Task: estimate the scalar-relativistic ωB97M-V result for an isolated C⁰–Ga⁰ atom pair (lowest electronic state found, relative to the separate atoms) (remark: not checked against measurements).
Answer: E_int at R = 0.4 Å 763.9 eV, E_int at R = 0.45 Å 543.6 eV, E_int at R = 0.5 Å 389.3 eV, E_int at R = 0.6 Å 210.5 eV, E_int at R = 0.7 Å 121.9 eV and E_int at R = 0.8 Å 74.18 eV

Q: What does scalar-relativistic PBE0 give for an isolated K⁰–Ta⁰ atom pair (lowest electronic state found, relative to the separate atoms) (remark: not checked against measurements)?
A: The E_int at R = 0.3 Å is 7983.7 eV, the E_int at R = 0.35 Å is 5326.8 eV, the E_int at R = 0.4 Å is 3667.0 eV, the E_int at R = 0.45 Å is 2567.9 eV, the E_int at R = 0.5 Å is 1837.2 eV and the E_int at R = 0.6 Å is 1010.8 eV.

Q: What does scalar-relativistic CCSD(T) give for an isolated pair of neutral O and S atoms (lowest electronic state found, relative to the separate atoms) (remark: not checked against measurements)?
A: The E_int at R = 0.35 Å is 865.0 eV, the E_int at R = 0.4 Å is 615.7 eV, the E_int at R = 0.45 Å is 453.8 eV, the E_int at R = 0.5 Å is 345.3 eV, the E_int at R = 0.6 Å is 213.8 eV and the E_int at R = 0.7 Å is 123.8 eV.

Task: estimate the scalar-relativistic r2SCAN result for an isolated Se⁰–Hf⁰ atom pair (lowest electronic state found, relative to the separate atoms) (remark: not checked against measurements; lacks spin-orbit coupling, which matters here).
Answer: E_int at R = 1 Å 191.0 eV, E_int at R = 1.1 Å 121.4 eV, E_int at R = 1.2 Å 77.86 eV, E_int at R = 1.3 Å 50.33 eV, E_int at R = 1.4 Å 32.05 eV and E_int at R = 1.5 Å 19.07 eV

Task: estimate the scalar-relativistic MP2 result for an isolated pair of neutral P and Fe atoms (lowest electronic state found, relative to the separate atoms) (remark: not checked against measurements).
Answer: E_int at R = 1.3 Å 11.13 eV, E_int at R = 1.5 Å 4.010 eV, E_int at R = 1.6 Å 1.023 eV and E_int at R = 1.8 Å -1.294 eV

Task: estimate the scalar-relativistic CCSD(T) result for an isolated H⁰–Ni⁰ atom pair (lowest electronic state found, relative to the separate atoms) (remark: not checked against measurements).
Answer: E_int at R = 0.25 Å 396.4 eV, E_int at R = 0.3 Å 255.3 eV, E_int at R = 0.35 Å 169.2 eV, E_int at R = 0.4 Å 115.1 eV, E_int at R = 0.45 Å 80.14 eV and E_int at R = 0.5 Å 56.93 eV

Task: estimate the scalar-relativistic CCSD(T) result for an isolated Ca⁰–V⁰ atom pair (lowest electronic state found, relative to the separate atoms) (remark: not checked against measurements).
Answer: E_int at R = 0.7 Å 309.0 eV, E_int at R = 0.8 Å 181.8 eV, E_int at R = 0.9 Å 115.5 eV, E_int at R = 1 Å 76.06 eV, E_int at R = 1.1 Å 49.96 eV and E_int at R = 1.3 Å 22.25 eV

Q: What does scalar-relativistic Hartree-Fock give for an isolated Y⁰–I⁰ atom pair (lowest electronic state found, relative to the separate atoms) (remark: not checked against measurements)?
A: The E_int at R = 0.8 Å is 626.6 eV, the E_int at R = 0.9 Å is 400.2 eV, the E_int at R = 1 Å is 268.3 eV, the E_int at R = 1.1 Å is 185.4 eV, the E_int at R = 1.2 Å is 129.9 eV and the E_int at R = 1.3 Å is 91.19 eV.

Task: estimate the scalar-relativistic LDA result for an isolated Ne⁰–Mg⁰ atom pair (lowest electronic state found, relative to the separate atoms) (remark: not checked against measurements).
Answer: E_int at R = 1.4 Å 4.519 eV, E_int at R = 1.5 Å 2.942 eV, E_int at R = 1.6 Å 1.982 eV, E_int at R = 1.8 Å 0.993 eV, E_int at R = 2 Å 0.545 eV and E_int at R = 2.2 Å 0.304 eV

Task: estimate the scalar-relativistic PBE0 result for an isolated Fe⁰–Te⁰ atom pair (lowest electronic state found, relative to the separate atoms) (remark: not checked against measurements).
Answer: E_int at R = 0.7 Å 644.5 eV, E_int at R = 0.8 Å 397.8 eV, E_int at R = 0.9 Å 253.2 eV, E_int at R = 1 Å 162.6 eV, E_int at R = 1.1 Å 103.2 eV and E_int at R = 1.2 Å 66.22 eV

Task: estimate the scalar-relativistic Hartree-Fock result for an isolated La⁰–Ta⁰ atom pair (lowest electronic state found, relative to the separate atoms) (remark: not checked against measurements).
Answer: E_int at R = 0.9 Å 498.2 eV and E_int at R = 1 Å 317.2 eV

Q: What does scalar-relativistic PBE0 give for an isolated I⁰–Bi⁰ atom pair (lowest electronic state found, relative to the separate atoms) (remark: not checked against measurements; lacks spin-orbit coupling, which matters here)?
A: The E_int at R = 1.2 Å is 168.1 eV, the E_int at R = 1.3 Å is 113.0 eV, the E_int at R = 1.4 Å is 76.93 eV, the E_int at R = 1.5 Å is 52.62 eV, the E_int at R = 1.6 Å is 35.87 eV and the E_int at R = 1.8 Å is 15.84 eV.

Task: estimate the scalar-relativistic Hartree-Fock result for a homonuclear pair of neutral argon atoms in isolation (lowest electronic state found, relative to the separate atoms) (remark: the same calculation in r2SCAN missed its lab check on noble gases' repulsion below 80 eV).
Answer: E_int at R = 1.6 Å 17.44 eV, E_int at R = 1.8 Å 9.635 eV, E_int at R = 2 Å 5.153 eV, E_int at R = 2.2 Å 2.694 eV, E_int at R = 2.4 Å 1.385 eV and E_int at R = 2.6 Å 0.703 eV

Task: estimate the scalar-relativistic ωB97M-V result for an isolated K⁰–V⁰ atom pair (lowest electronic state found, relative to the separate atoms) (remark: not checked against measurements).
Answer: E_int at R = 0.2 Å 8405.5 eV, E_int at R = 0.25 Å 5326.5 eV, E_int at R = 0.3 Å 3497.3 eV, E_int at R = 0.35 Å 2386.3 eV, E_int at R = 0.4 Å 1671.5 eV and E_int at R = 0.45 Å 1204.7 eV

Task: estimate the scalar-relativistic PBE0 result for an isolated In⁰–Hf⁰ atom pair (lowest electronic state found, relative to the separate atoms) (remark: not checked against measurements).
Answer: E_int at R = 0.4 Å 7870.2 eV, E_int at R = 0.45 Å 5421.0 eV, E_int at R = 0.5 Å 3829.5 eV, E_int at R = 0.6 Å 2065.9 eV, E_int at R = 0.7 Å 1181.0 eV and E_int at R = 0.8 Å 692.0 eV

Q: What does scalar-relativistic MP2 give for an isolated pair of neutral Ag and Cs atoms (lowest electronic state found, relative to the separate atoms) (remark: not checked against measurements)?
A: The E_int at R = 1 Å is 291.2 eV, the E_int at R = 1.1 Å is 184.3 eV, the E_int at R = 1.2 Å is 118.0 eV, the E_int at R = 1.3 Å is 76.66 eV, the E_int at R = 1.4 Å is 50.35 eV and the E_int at R = 1.5 Å is 33.25 eV.